We ran r2SCAN on Pb substituting for Sn in PdSnF6 (space group R-3) (1 in 4) and found that its density of states within about 0.4 eV of the Fermi level is 0.384 states/eV per atom.
When a neutral Ti-on-Pd antisite in Ti2Pt3Pd3 (space group P63/mmc) (48-atom cell) is calculated with HISS, the density of states within about 0.4 eV of the Fermi level is 0.220 states/eV per atom.
We ran PBEsol on CrRuIr₆ (space group P4/mmm, #123) and found that its density of states within about 0.4 eV of the Fermi level is 0.941 states/eV per atom, its spin polarisation near the Fermi level is 3.53 % and its largest spin moment on one atom is 1.208 μB.
When In substituting for Ge (4-fold site) in Sc2Ni4GaGe3 (space group P-4m2) (1 in 12) is calculated with LDA, the density of states within about 0.4 eV of the Fermi level is 0.657 states/eV per atom.
When Ti₃MoNi₂ (space group P4/mmm, #123) is calculated with HSE06, the density of states within about 0.4 eV of the Fermi level is 0.741 states/eV per atom.
When Sc substituting for Sr (site 1 of 2) in BaSr2Cu (space group R3m) (1 in 14) is calculated with HSEsol, the density of states within about 0.4 eV of the Fermi level is 0.902 states/eV per atom.
We ran PBEsol on a neutral Cu monovacancy (VCu) in CoCu₂Al₄ (space group R3̄m, #166) (28-site supercell) and found that its density of states within about 0.4 eV of the Fermi level is 0.493 states/eV per atom, its spin polarisation near the Fermi level is -13.21 %, its net spin moment of the cell is 2.216 μB and its largest spin moment on one atom is 0.631 μB.
When a Ga-for-Ti substitution (GaTi) in CaTiSb₂ (space group R3̄m, #166) (1 of 7 replaced) is calculated with HSE06, the density of states within about 0.4 eV of the Fermi level is 0.281 states/eV per atom.
We ran LDA on a neutral Ir-on-Au antisite defect (Ir(Au)) in V₆IrAu (space group Pm3̄, #200) (32-site supercell) and found that its density of states within about 0.4 eV of the Fermi level is 1.044 states/eV per atom.
We ran WC on Ga₄N₃As (space group Pm, #6) and found that its density of states within about 0.4 eV of the Fermi level is 0.049 states/eV per atom.
When Zr₂SeS (space group Imma, #74) is calculated with LDA, the density of states within about 0.4 eV of the Fermi level is 0.651 states/eV per atom.
When I substituting for Te in Pd5Ag2Te (space group I4mm) (1 in 4) is calculated with PBEsol, the density of states within about 0.4 eV of the Fermi level is 0.510 states/eV per atom.
When a neutral Al vacancy (site 3 of 3) in TaCo6Al5 (space group Cmmm) (36-atom cell) is calculated with HSE06, the density of states within about 0.4 eV of the Fermi level is 0.323 states/eV per atom, the spin polarisation near the Fermi level is 1.95 %, the net spin moment of the cell is 13.78 μB and the largest spin moment on one atom is 1.475 μB.
When a neutral Pt monovacancy (VPt) (site 4 of 5) in WPt₁₄Pd (space group P4/mmm, #123) (32-site supercell) is calculated with optB86b-vdW, the density of states within about 0.4 eV of the Fermi level is 1.173 states/eV per atom.
When a Cd-for-Na substitution (CdNa) in Na₂RuF₆ (space group P3̄1m, #162) (1 of 6 replaced) is calculated with BEEF-vdW, the density of states within about 0.4 eV of the Fermi level is 0.390 states/eV per atom, the spin polarisation near the Fermi level is -97.52 %, the net spin moment of the cell is 5 μB and the largest spin moment on one atom is 1.332 μB.
We ran r2SCAN on a Zn-for-Mg substitution (ZnMg) in MgCdSSe (space group P4/mmm, #123) (1 of 8 replaced) and found that its density of states within about 0.4 eV of the Fermi level is 0.077 states/eV per atom.
When a neutral P monovacancy (VP) (4-fold site) in Y₂Ni₄CuP₃ (space group P4̄m2, #115) (40-site supercell) is calculated with HSE12s, the density of states within about 0.4 eV of the Fermi level is 0.359 states/eV per atom.
When a neutral O vacancy (site 1 of 2) in Rb2PdPtO4 (space group Pm) (32-atom cell) is calculated with HSE06 (remark: doubtful: the average over energy may be far from the value at the Fermi level itself, and can even change the other way), the density of states within about 0.4 eV of the Fermi level is 0.330 states/eV per atom.
We ran r2SCAN on a neutral Se monovacancy (v(Se)) (site 4 of 4) in Mo₃VSe₈ (space group P6̄m2, #187) (36-site supercell) (remark: doubtful: the average over energy may be far from the value at the Fermi level itself, and can even change the other way) and found that its density of states within about 0.4 eV of the Fermi level is 0.153 states/eV per atom and its spin polarisation near the Fermi level is -15.18 %.
When Sr3Sn5 (space group Cmcm) is calculated with r2SCAN, the density of states within about 0.4 eV of the Fermi level is 0.383 states/eV per atom.
When a Ge-for-Ti substitution (GeTi) (next to 10 Pd and 4 Ti) in Ti₃Pd₅ (space group P4/mmm, #123) (1 of 12 replaced) is calculated with PBEsol, the density of states within about 0.4 eV of the Fermi level is 0.819 states/eV per atom.
When Bi substituting for Ir (site 2 of 2) in TaIr (space group Pmma) (1 in 12) is calculated with r2SCAN+SOC, the density of states within about 0.4 eV of the Fermi level is 0.700 states/eV per atom.
When Sc₃Zn₂In (space group P4/mmm, #123) is calculated with vdW-DF-cx, the density of states within about 0.4 eV of the Fermi level is 0.756 states/eV per atom.
We ran N12 on a neutral Bi vacancy (site 2 of 2) in Ba8Bi5Se (space group I-4) (28-atom cell) and found that its density of states within about 0.4 eV of the Fermi level is 0.169 states/eV per atom.
When LiCu₂AgO₄ (space group Pmm2, #25) is calculated with r2SCAN, the density of states within about 0.4 eV of the Fermi level is 0.402 states/eV per atom.
When PbFCl-type EuOCl (space group P4/nmm, #129) is calculated with optPBE-vdW, the density of states within about 0.4 eV of the Fermi level is 1.684 states/eV per atom, the spin polarisation near the Fermi level is 99.99 % and the largest spin moment on one atom is 6.061 μB.
When a K-for-Hf substitution (KHf) in HfWSi (space group Pnma, #62) (1 of 8 replaced) is calculated with r2SCAN, the density of states within about 0.4 eV of the Fermi level is 0.299 states/eV per atom.
We ran r2SCAN on Zr₂TaNbNi₄Ge₈ (space group I4mm, #107) (remark: doubtful: a missing or small moment may come from starting with too little spin, or none) and found that its density of states within about 0.4 eV of the Fermi level is 0.606 states/eV per atom.
We ran HSE06 on a neutral Pt monovacancy (VPt) (site 2 of 3) in Pt₅AgZn₆ (space group Cmmm, #65) (36-site supercell) and found that its density of states within about 0.4 eV of the Fermi level is 0.190 states/eV per atom.
We ran HSE06 on a neutral Ge-on-Ca antisite defect (GeCa) in Ca₂Pd₄Ge₃Si (space group P4̄m2, #115) (30-site supercell) and found that its density of states within about 0.4 eV of the Fermi level is 0.355 states/eV per atom.
When a neutral Si-on-Sb antisite defect (SiSb) (site 1 of 2) in La₈SiSb₅ (space group I4̄, #82) (28-site supercell) is calculated with r2SCAN (remark: doubtful: the average over energy may be far from the value at the Fermi level itself, and can even change the other way), the density of states within about 0.4 eV of the Fermi level is 0.858 states/eV per atom.
When V3Mo5 (space group P4/mmm) is calculated with r2SCAN, the density of states within about 0.4 eV of the Fermi level is 0.592 states/eV per atom.